Calculated properties

r2SCAN run on a-InGaZnO4 at a low density of 4.75 g/cm³, O atom (bonded to 2 In and 2 Zn; 3.39 Å from the defect) at an O vacancy (charge 0; the missing O was bonded to 3 In; nearest metals In at 1.8 Å, In at 1.9 Å, In at 2.3 Å, Ga at 3.2 Å and Zn at 3.6 Å) (remark: such values missed their lab check; a learned potential made the glass) finished: quadrupole coupling C_Q of ¹⁷O = -2.79 MHz, field-gradient asymmetry η = 0.49